Computed values

optB88-vdW run on Hf5BN4 in I4/m, Se substituting for N, 1 in 12 finished: density of states within about 0.4 eV of the Fermi energy = 0.272 states/eV per atom
PBEsol run on GaHg₂NaO₄ in I4̄2m, #121 finished: K0 = 79 GPa
MACE-MPA-0 (machine-learned potential) run on SnCoGe in F-43m, (110) surface, 18.7 Å film finished: surface energy per unit area = 0.95 J/m2
HSE06 run on Zn₂Co₃Nb₂ in R3̄m, #166 finished: net magnetic moment μ = 0.15 μ_B/atom